Simulation summary

We ran hybrid DFT (HSE06) on orthorhombic CrFr₂Se₂ (space group Ibam) and found that its calculated smallest direct band-gap energy Eg,dir is 2.19 eV and its calculated band gap with SOC is 2.16 eV.